Simulation summary

DFT (PBEsol) gives neutral interstitial B in MoCuAl10 in P-1, triclinic (36-atom supercell, referenced to the pure elements) an energy of formation of 0.9 eV. TASK gives the (11-20) surface of Ti2Ni3Cu in P-3m1 (8.3 Å film) a density of states within about 0.2 eV of the Fermi energy of 0.771 states/eV per atom. r2SCAN-L predicts that a neutral Fr-site vacancy in Fr2AgF6 in Fm-3m, cubic (36-atom supercell, referenced to the pure elements) (remark: doubtful: it includes the strain energy of another functional's geometry) has an energy of formation of 5.8 eV. SevenNet-l3i5 (machine-learned potential) predicts that a neutral Pt antisite on the Mg site in MgTiPt6 in P4/mmm, tetragonal (32-atom supercell, referenced to the pure elements) has an energy of formation of 2.5 eV.